formula & space group & functional & computed band gap [eV] \\
\hline
Ga7AlTe3Se5 & P3m1 & B1WC & 1.41 \\
Ca2TeSeS2 & Pmm2, no. 25 & rev-vdW-DF2 & 0.00 \\